When a C atom (in C8H13Pt; bonded to 3 H and C) of reacted Pt(MeCp)Me3 (split into C8H13Pt (on Ge and Si) and CH3 (on Si)) on bare Si0.5Ge0.5(100) slab with surface dimers buckled in a p(2 × 2) pattern (coverage 0.82 per nm²) is calculated with r2SCAN+rVV10 (remark: one random arrangement of the alloy; other products may be lower), the shortest C–H bond is 1.09 Å, the largest bonded C–H distance is 1.10 Å, the bond length d(C-C) is 1.49 Å and the z − z(top heavy atom of the adsorbate-free surface) is 3.5 Å.
We ran r2SCAN+rVV10 on a C atom (bonded to 3 H and C) of intact adsorbed HNEtMe on bare Ru(0001) slab (coverage 0.99 per nm²) and found that its shortest C–H bond is 1.09 Å, its largest bonded C–H distance is 1.11 Å, its bond length d(C-C) is 1.51 Å and its z − z(top heavy atom of the adsorbate-free surface) is 3.2 Å.
When a C atom (bonded to 3 H and C) of intact adsorbed acetic acid on AlN(0001) with 75% F coverage relative to the top-layer Al sites (coverage 1.00 per nm²) is calculated with r2SCAN+rVV10 (remark: the slab has an unscreened polarization field; a bond of the surface opens), the shortest C–H bond is 1.09 Å, the largest bonded C–H distance is 1.10 Å, the bond length d(C-C) is 1.47 Å and the z − z(top heavy atom of the adsorbate-free surface) is 2.0 Å.
We ran r2SCAN+rVV10 on a C atom (in C2H6N; bonded to 3 H and N; one of 2 alike) of reacted Ta(NMe2)5 (split into C8H24N4Ta (on Ni and Si) and C2H6N (on Ni and Si)) on clean NiSi(010) (Pnma setting, b the shortest axis) (coverage 0.44 per nm²) (remark: the thin slab distorts; the surface is metastable, as it has a lower form; other products may be lower) and found that its shortest C–H bond is 1.09 Å, its largest bonded C–H distance is 1.10 Å, its bonded C–N distance is 1.46 Å and its z − z(top heavy atom of the adsorbate-free surface) is 2.4 Å.
We ran r2SCAN+rVV10 on a C atom (in C8H19HfN2O2; bonded to 3 H and N; one of 2 alike) of the adsorbed product of the step O-Hf(NEtMe)3* + AcOH → O-Hf(NEtMe)2(OAc)* + HNEtMe (earlier: Hf(NEtMe)4 binds at O-H and loses NEtMe as HNEtMe) on OH-terminated α-cristobalite SiO2(101) bearing 4.9 single Si–OH groups per square nanometer (coverage 0.61 per nm²) (remark: the product may have lower forms) and found that its shortest C–H bond is 1.09 Å, its largest bonded C–H distance is 1.10 Å, its bonded C–N distance is 1.45 Å and its z − z(top heavy atom of the adsorbate-free surface) is 2.8 Å.
We ran r2SCAN+rVV10 on a C atom (bonded to 2 H and 2 C) of intact adsorbed Si(nPr)Cl3 on bare W(110) slab (coverage 0.88 per nm²) (remark: at best metastable, as a reacted form is lower) and found that its shortest C–H bond is 1.09 Å, its largest bonded C–H distance is 1.10 Å, its smallest bond length d(C–C) is 1.52 Å, its max. C-C bond distance is 1.53 Å and its z − z(top heavy atom of the adsorbate-free surface) is 3.9 Å.
When a C atom (in C12H30N4W; bonded to 3 H and N; one of 4 alike) of reacted W(NtBu)2(NMe2)2 (split into C10H24N3W (on N and Ta) and C2H6N (on Ta)) on uncovered, distorted (100) face of TaN in its cubic phase (coverage 0.65 per nm²) is calculated with r2SCAN+rVV10 (remark: the thin slab distorts; the surface is metastable, as it has a lower form; other products may be lower), the shortest C–H bond is 1.09 Å, the largest bonded C–H distance is 1.11 Å, the bonded C–N distance is 1.46 Å and the z − z(top heavy atom of the adsorbate-free surface) is 2.2 Å.
We ran r2SCAN+rVV10 on a C atom (bonded to 3 H and C) of intact adsorbed acetic acid on clean silicon (111) surface with its 2×2 adatom–rest-atom reconstruction (coverage 0.65 per nm²) (remark: the real surface's full reconstruction is left out; at best metastable, as a reacted form is lower; a bond of the surface opens) and found that its shortest C–H bond is 1.09 Å, its largest bonded C–H distance is 1.10 Å, its bond length d(C-C) is 1.51 Å and its z − z(top heavy atom of the adsorbate-free surface) is 1.7 Å.
When a C atom (in C9H24N3Zr; bonded to 3 H and N; one of 3 alike) of the adsorbed product of the step O-H* + Zr(NEtMe)4 → O-Zr(NEtMe)3* + HNEtMe on hydroxylated α-Al2O3 (0001) facet with bridge-bonded OH at a surface concentration of 15.3/nm² (coverage 0.73 per nm²) is calculated with r2SCAN+rVV10 (remark: the product may have lower forms), the shortest C–H bond is 1.09 Å, the largest bonded C–H distance is 1.10 Å, the bonded C–N distance is 1.45 Å and the z − z(top heavy atom of the adsorbate-free surface) is 2.8 Å.
We ran r2SCAN+rVV10 on a C atom (in C2H5N; bonded to 3 H and N) of the adsorbed product of the step NMe2* → MeN=CH2* + H* (earlier: NMe2 is adsorbed alone) on bare Rh(111) slab (coverage 1.01 per nm²) (remark: the product may have lower forms) and found that its shortest C–H bond is 1.09 Å, its largest bonded C–H distance is 1.10 Å, its bonded C–N distance is 1.46 Å and its z − z(top heavy atom of the adsorbate-free surface) is 2.8 Å.
We ran r2SCAN+rVV10 on a C atom (in C6H18N3Sn; bonded to 3 H and N; one of 6 alike) of reacted Sn(NMe2)4 (split into C6H18N3Sn (on Al) and C2H6N (on Al)) on bare Al(111) slab (coverage 0.91 per nm²) (remark: other products may be lower) and found that its shortest C–H bond is 1.09 Å, its largest bonded C–H distance is 1.10 Å, its bonded C–N distance is 1.46 Å and its z − z(top heavy atom of the adsorbate-free surface) is 3.1 Å.
When a C atom (in C12H33HfN4; bonded to 3 H and N; C-N 1.47 Å) of reacted Hf(NEtMe)4 (turned into C12H33HfN4 (with H from the slab, on Hf and O)) on hydroxylated monoclinic (-111) HfO2 with surface densities of 2.3 × 10¹⁴ cm⁻² terminal OH, 2.3 × 10¹⁴ cm⁻² bridging OH and 2.3 × 10¹⁴ cm⁻² H2O (coverage 0.76 per nm²) is calculated with r2SCAN+rVV10 (remark: other products may be lower), the shortest C–H bond is 1.09 Å, the largest bonded C–H distance is 1.10 Å and the z − z(top heavy atom of the adsorbate-free surface) is 1.9 Å.
We ran r2SCAN+rVV10 on a C atom (in a molecule with no bond to the surface; bonded to 2 H and 2 C; 2.4 Å above the adsorbate-free surface's top heavy atom) of intact adsorbed Ru(EtCp)2 on amorphous Si3N4 surface with 4.3 NH2 and 4.3 NH groups per nm² (coverage 0.86 per nm²) (remark: one small patch, and a learned potential made the glass; the surface is metastable, as it has a lower form) and found that its shortest C–H bond is 1.09 Å, its largest bonded C–H distance is 1.10 Å, its smallest bond length d(C–C) is 1.50 Å and its max. C-C bond distance is 1.52 Å.
We ran r2SCAN+rVV10 on a C atom (in CH3; bonded to 3 H, and to C of the surface) of reacted AlMe2Cl (split into CH2AlCl (on C), CH3 (on C) and H (on C)) on clean, symmetrically dimerized (2×1) diamond(100) surface (coverage 0.99 per nm²) (remark: other products may be lower) and found that its shortest C–H bond is 1.09 Å, its largest bonded C–H distance is 1.10 Å, its length of the C–C bond to the surface is 1.52 Å and its z − z(top heavy atom of the adsorbate-free surface) is 1.5 Å.
We ran r2SCAN+rVV10 on a C atom (in C2H6In; bonded to 3 H and In; C-In 2.23 Å) of reacted InMe3 (split into C2H6In (on In and P) and CH3 (on P)) on bare (110) face of InP (coverage 0.68 per nm²) (remark: other products may be lower) and found that its shortest C–H bond is 1.09 Å, its largest bonded C–H distance is 1.10 Å and its z − z(top heavy atom of the adsorbate-free surface) is 1.7 Å.
We ran r2SCAN+rVV10 on a C atom (in C9H17N2Zr; bonded to 3 H and N; one of 4 alike) of reacted ZrCp(NMe2)3 (split into C9H17N2Zr (on Si and Ti) and C2H6N (on Ti)) on bare C54-TiSi2(001) (coverage 0.64 per nm²) (remark: the thin slab distorts; the surface is metastable, as it has a lower form; other products may be lower) and found that its shortest C–H bond is 1.09 Å, its largest bonded C–H distance is 1.10 Å, its bonded C–N distance is 1.48 Å and its z − z(top heavy atom of the adsorbate-free surface) is 2.9 Å.